Calculations on HCHO* → CH2* + O* on Ru(0001) already carrying 5.9 × 10¹⁴ CH3/cm² (supercell area of 1.02 nm²) with r2SCAN+rVV10//rev-vdW-DF2 (remark: the same calculation in rev-vdW-DF2 missed its lab check on clean surfaces' barriers) yield an activation energy (E_a) relative to the adsorbed reactant state of 0.99 eV, an E_TS − E(separately adsorbed products) of 2.01 eV and a ΔΔE_TS (covered − clean, each vs. gas phase) of 0.42 eV.
With optB88-vdW//rev-vdW-DF2, we obtain for the reaction Ir(EtCp)(cod)* → Ir(cyclo[CCH2CH2CHCHCH2CH2CH])(EtCp)* + H* on Ir(211) precovered with 1.1 (EtCp) per nm² (1.82 nm² cell, cod: 1,5-cyclooctadiene) (remark: the same calculation in rev-vdW-DF2 missed its lab check on clean surfaces' barriers; the layer rearranges into a higher form than its reference, and a lower one may exist; an adsorbate's ring lies on the surface, and has nearly left its metal; the barrier may be far too high, as the path may not begin at the reactant's lowest pose; the search may have missed a lower arrangement of the layer) an activation energy (E_a) relative to the adsorbed reactant state of 0.85 eV.